Within BEEF-vdW, Al5P2As2Sb in #8 (remark: doubtful) is found to have a mean electron effective mass of 0.34 m_e. YSiTe3 in #162 was studied in v2-sregTM, where its mean electron effective mass equals 0.46 m_e. CsH2AsO4 in Fdd2 was studied in MGGAC, where its mean electron effective mass equals 0.53 m_e. Within GGA-PBEsol, ZrPbO4 in #109 is found to have a mean electron effective mass of 0.27 m_e. Within r2SCAN meta-GGA, GaAl4P4As in Cm (remark: doubtful) is found to have a mean electron effective mass of 0.33 m_e. A sheet of YGaI4 in C2/m (1 layer) was studied in r2SCAN+rVV10 (remark: doubtful), where its mean electron effective mass equals 0.69 m_e. Within r2SCAN+D3(BJ), InAl2Ga3Se5S in #8 (remark: doubtful) is found to have a mean electron effective mass of 0.40 m_e. HgMg2SeSTe in #8 was studied in r2SCAN+D3(BJ), where its mean electron effective mass equals 0.13 m_e. Within r2SCAN meta-GGA, CuTaVO6 in P1 (remark: not the ground state) is found to have a mean electron effective mass of 2.45 m_e. Within vdW-DF2, In3Bi2SbS6 in #8 is found to have a mean electron effective mass of 0.38 m_e. Within r2SCAN+rVV10, ZnSnSCl2 in #63 is found to have a mean electron effective mass of 0.64 m_e. Within SG4, Cs2InBr5 in I4mm is found to have a mean electron effective mass of 0.49 m_e.